Calculated properties

r²SCAN gives an O atom (neighbours Ga at 1.89 Å (which has 5 O), Ga at 1.91 Å (5 O), Zn at 2.09 Å (4 O), Zn at 2.32 Å (5 O); 3.71 Å from the defect) at an O vacancy (charge +2; the missing O was bonded to 1 Ga and 3 Zn; nearest metals Ga at 2.1 Å, Zn at 2.7 Å, Zn at 2.8 Å, Zn at 2.9 Å and Ga at 3.2 Å) in non-crystalline Ga-Zn oxide of metal composition Ga:Zn = 1:1 (remark: such values missed their lab check; a learned potential made the glass; includes a lasting rearrangement of the glass; the sign means little, as η is near 1) a ¹⁷O QCC (C_Q) of 4.94 MHz and an electric field gradient asymmetry parameter of 0.88. HSE06 on r2SCAN geometries predicts that an O atom (bonded to 1 In and 2 Ga at 1.81 to 2.08 Å) in amorphous phase of In-Ga-Zn-O with 1:2:1 cation stoichiometry (defect-free, quenched sample 6) (remark: such values missed their lab check; a learned potential made the glass) has a ¹⁷O QCC (C_Q) of 5.09 MHz. LAK on r2SCAN geometries gives an O atom (bonded to 3 In and 1 Zn; 3.75 Å from the defect) at an O vacancy (charge +2; the missing O was bonded to 2 In and 2 Zn; nearest metals Zn at 2.1 Å, In at 2.3 Å, In at 2.3 Å, Zn at 2.4 Å and Zn at 3.5 Å) in amorphous phase of In-Ga-Zn-O with 2:1:3 cation stoichiometry (remark: such values missed their lab check; a learned potential made the glass) a ¹⁷O QCC (C_Q) of -2.29 MHz. r²SCAN gives an O atom (bonded to 1 In and 2 Ga; 2.71 Å from the defect) at an O vacancy holding one H (charge -1; as H on metal; the missing O was bonded to 2 In and 1 Zn; nearest metals In at 1.8 Å, In at 1.9 Å, Zn at 2.2 Å, Ga at 3.3 Å and Zn at 3.5 Å) in amorphous InGaZnO4 (cooled at 3 K/ps) (remark: such values missed their lab check; a learned potential made the glass; it may ionize in a larger cell; metals trap two of the electrons, and in HSE06 such forms are almost never as stable as charge +1) a ¹⁷O QCC (C_Q) of 5.63 MHz and an electric field gradient asymmetry parameter of 0.36. HSE06 on r2SCAN geometries predicts that an O atom (bonded to 2 In, 1 Ga and 1 Zn; 3.45 Å from the defect) at an O vacancy with one H 2.6 Å away (charge -1; as H on metal; the missing O was bonded to 2 In and 2 Zn; the metals nearest to the vacant site are Zn at 1.6 Å, In at 1.9 Å, In at 2.1 Å, Zn at 2.5 Å and Zn at 3.5 Å) in amorphous phase of In-Ga-Zn-O with 2:1:1 cation stoichiometry (remark: such values missed their lab check; a learned potential made the glass; metals trap two of the electrons, and in HSE06 such forms are almost never as stable as charge +1) has a ¹⁷O QCC (C_Q) of -1.41 MHz. HSE06 on r2SCAN geometries gives an O atom (bonded to 2 Ga and 2 Zn at 1.86 to 2.37 Å) in non-crystalline Ga-Zn oxide of metal composition Ga:Zn = 1:2 (defect-free, quenched sample 3) (remark: such values missed their lab check; a learned potential made the glass) a ¹⁷O QCC (C_Q) of 3.87 MHz. r²SCAN gives an O atom (bonded to 2 In and 2 Ga at 1.87 to 2.46 Å) in amorphous phase of In-Ga-Zn-O with 3:2:1 cation stoichiometry (defect-free, quenched sample 3) (remark: such values missed their lab check; a learned potential made the glass; the sign means little, as η is near 1) a ¹⁷O QCC (C_Q) of 3.40 MHz and an electric field gradient asymmetry parameter of 0.96. LAK on r2SCAN geometries predicts that an O atom (bonded to 3 Ga; 3.27 Å from the defect) at interstitial H (charge -1; as H on metal; nearest metals Zn at 1.7 Å, Ga at 1.7 Å, Ga at 2.6 Å, Ga at 2.6 Å and Ga at 3.3 Å) in non-crystalline Ga-Zn oxide of metal composition Ga:Zn = 5:1 (remark: such values missed their lab check; a learned potential made the glass; usually not the lowest form at this charge) has a ¹⁷O QCC (C_Q) of 5.36 MHz. LAK on r2SCAN geometries predicts that an O atom (bonded to 2 Ga and 1 Zn; 2.66 Å from the defect) at interstitial H (charge -1; as a hydroxyl; nearest metals Ga at 2.5 Å, Zn at 2.7 Å, Ga at 2.8 Å, Zn at 2.9 Å and In at 2.9 Å) in amorphous phase of In-Ga-Zn-O with 1:3:6 cation stoichiometry (remark: such values missed their lab check; a learned potential made the glass; metals trap two of the electrons, and in HSE06 such forms are almost never as stable as charge +1; includes a lasting rearrangement of the glass) has a ¹⁷O QCC (C_Q) of 6.12 MHz. r²SCAN predicts that an O atom (bonded to 4 In at 2.05 to 2.51 Å) in amorphous In-Ga-Zn oxide (In:Ga:Zn = 4:1:1) (defect-free, quenched sample 7) (remark: such values missed their lab check; a learned potential made the glass) has a ¹⁷O QCC (C_Q) of 2.65 MHz and an electric field gradient asymmetry parameter of 0.80. HSE06 on r2SCAN geometries predicts that an O atom (bonded to 4 In at 2.10 to 2.50 Å) in amorphous In-Ga oxide (In:Ga = 1:2) (defect-free, quenched sample 6) (remark: such values missed their lab check; a learned potential made the glass) has a ¹⁷O QCC (C_Q) of 3.33 MHz. HSE06 on r2SCAN geometries predicts that an O atom (bonded to 4 Zn; 3.15 Å from the defect) at an O vacancy (charge 0; the missing O was bonded to 1 In and 3 Zn; nearest metals Zn at 1.7 Å, In at 2.4 Å, Zn at 2.4 Å, Zn at 2.7 Å and Zn at 3.0 Å) in non-crystalline In-Zn oxide of metal composition In:Zn = 1:2 (remark: such values missed their lab check; a learned potential made the glass) has a ¹⁷O QCC (C_Q) of 1.71 MHz. r²SCAN gives an O atom (bonded to 1 In and 2 Ga; 2.95 Å from the defect) at an O vacancy with one H 3.4 Å away (charge -1; as H on metal; the missing O was bonded to 1 Ga and 3 Zn; the metals nearest to the vacant site are Zn at 1.5 Å, Ga at 1.6 Å, Zn at 2.8 Å, Zn at 3.3 Å and Zn at 3.4 Å) in amorphous phase of In-Ga-Zn-O with 1:1:2 cation stoichiometry (remark: such values missed their lab check; a learned potential made the glass; metals trap two of the electrons, and in HSE06 such forms are almost never as stable as charge +1) a ¹⁷O QCC (C_Q) of 5.84 MHz and an electric field gradient asymmetry parameter of 0.51. r²SCAN gives an O atom (bonded to 4 Zn; 3.39 Å from the defect) at an O vacancy holding one H (charge +1; as H on metal; the missing O was bonded to 4 Zn; nearest metals Zn at 1.9 Å, Zn at 1.9 Å, Zn at 2.1 Å, Zn at 2.6 Å and Zn at 3.2 Å) in non-crystalline In-Zn oxide of metal composition In:Zn = 1:5 (remark: such values missed their lab check; a learned potential made the glass) a ¹⁷O QCC (C_Q) of -2.34 MHz and an electric field gradient asymmetry parameter of 0.79. r²SCAN predicts that an O atom (bonded to 3 In and 1 Zn; 2.91 Å from the defect) at interstitial H (charge -1; as a hydroxyl; nearest metals In at 2.7 Å, In at 2.7 Å, In at 2.7 Å, In at 2.8 Å and Ga at 3.1 Å) in amorphous phase of In-Ga-Zn-O with 3:1:1 cation stoichiometry (remark: such values missed their lab check; a learned potential made the glass; metals trap two of the electrons, and in HSE06 such forms are almost never as stable as charge +1; includes a lasting rearrangement of the glass) has a ¹⁷O QCC (C_Q) of 3.49 MHz and an electric field gradient asymmetry parameter of 0.43. r²SCAN gives an O atom (bonded to 4 In at 2.11 to 2.18 Å) (the lower in coupling of 2 such) in amorphous In-Ga oxide (In:Ga = 2:1) (defect-free, quenched sample 5) (remark: such values missed their lab check; a learned potential made the glass) a ¹⁷O QCC (C_Q) of 1.99 MHz and an electric field gradient asymmetry parameter of 0.87. HSE06 on r2SCAN geometries predicts that an O atom (bonded to 4 In at 2.20 to 2.25 Å) in In₂O₃ in the amorphous phase (defect-free, quenched sample 7) (remark: such values missed their lab check; a learned potential made the glass; the sign means little, as η is near 1) has a ¹⁷O QCC (C_Q) of -1.57 MHz. HSE06 on r2SCAN geometries gives an O atom (bonded to 3 Ga; 3.76 Å from the defect) at an O vacancy holding one H (charge -1; as H on metal; the missing O was bonded to 3 Ga; nearest metals Ga at 1.9 Å, Ga at 1.9 Å, Ga at 2.0 Å, Ga at 2.6 Å and Ga at 3.2 Å) in amorphous Ga2O3 (remark: such values missed their lab check; a learned potential made the glass; metals trap two of the electrons) a ¹⁷O QCC (C_Q) of 4.69 MHz. LAK on r2SCAN geometries predicts that an O atom (bonded to 4 Zn; 2.81 Å from the defect) at an O vacancy (charge 0; the missing O was bonded to 1 Ga and 3 Zn; nearest metals Zn at 1.5 Å, Zn at 1.6 Å, Zn at 1.6 Å, Ga at 2.6 Å and Zn at 3.2 Å) in non-crystalline Ga-Zn oxide of metal composition Ga:Zn = 1:5 (remark: such values missed their lab check; a learned potential made the glass) has a ¹⁷O QCC (C_Q) of 1.30 MHz. r²SCAN predicts that an O atom (bonded to 2 Ga and 2 Zn; 3.22 Å from the defect) at an O vacancy holding one H (charge +1; as H on metal; the missing O was bonded to 2 In and 1 Zn; nearest metals In at 2.1 Å, Zn at 2.5 Å, Zn at 2.6 Å, In at 2.7 Å and Zn at 3.2 Å) in amorphous In-Ga-Zn oxide (In:Ga:Zn = 2:1:2) (remark: such values missed their lab check; a learned potential made the glass) has a ¹⁷O QCC (C_Q) of 1.74 MHz and an electric field gradient asymmetry parameter of 0.26. LAK on r2SCAN geometries gives an O atom (neighbours Ga at 1.93 Å (which has 5 O), Ga at 1.99 Å (5 O), Ga at 2.03 Å (4 O), In at 2.28 Å (5 O); 2.35 Å from the defect) at an O vacancy (charge 0; the missing O was bonded to 1 In and 2 Ga; nearest metals Ga at 1.6 Å, Ga at 1.8 Å, In at 2.5 Å, Ga at 3.0 Å and Zn at 3.2 Å) in amorphous In-Ga-Zn oxide (In:Ga:Zn = 1:3:2) (remark: such values missed their lab check; a learned potential made the glass) a ¹⁷O QCC (C_Q) of -1.95 MHz and an electric field gradient asymmetry parameter of 0.58. HSE06 on r2SCAN geometries predicts that an O atom (bonded to 2 In and 1 Ga; 2.38 Å from the defect) at interstitial H (charge -1; as H on metal; nearest metals Ga at 1.7 Å, In at 1.8 Å, Ga at 2.7 Å, In at 3.1 Å and Ga at 3.3 Å) in non-crystalline In-Ga oxide of metal composition In:Ga = 1:1 (remark: such values missed their lab check; a learned potential made the glass; usually not the lowest form at this charge; includes a lasting rearrangement of the glass) has a ¹⁷O QCC (C_Q) of 5.15 MHz. r²SCAN predicts that an O atom (bonded to 2 In and 1 Ga at 1.84 to 2.17 Å) in amorphous phase of In-Ga-Zn-O with 10:1:1 cation stoichiometry (defect-free, quenched sample 7) (remark: such values missed their lab check; a learned potential made the glass) has a ¹⁷O QCC (C_Q) of 5.38 MHz and an electric field gradient asymmetry parameter of 0.40. r²SCAN gives an O atom (bonded to 1 In, 1 Ga and 2 Zn; 3.53 Å from the defect) at interstitial H (charge -1; as H on metal; nearest metals Zn at 1.6 Å, Zn at 1.7 Å, Ga at 3.0 Å, Ga at 3.1 Å and Zn at 3.6 Å) in amorphous phase of In-Ga-Zn-O with 1:1:4 cation stoichiometry (remark: such values missed their lab check; a learned potential made the glass; usually not the lowest form at this charge) a ¹⁷O QCC (C_Q) of 3.49 MHz and an electric field gradient asymmetry parameter of 0.28.